Simulation summary

At the DFT-HSE06 level, a F–Mg defect pair ($\mathrm{F_{O}}$–$\mathrm{Mg_{Hf}}$) in m-HfO$_{2}$ (in its lowest form at each charge) (remark: not checked against measurements) shows a min eig(P$_{ij}$), elastic dipole tensor, q = -1, E$_{F}$ − E$_{VBM}$ = 0 (positive for expansion) of -3.6 eV, a second-largest principal value of the elastic dipole tensor P$_{ij}$ at q = -1 with the Fermi level at the valence band edge (positive sign for expansion) of -0.6 eV and a largest principal value of the elastic dipole tensor in charge state -1 with the Fermi level at the VBM (positive for lattice expansion) of 3.5 eV.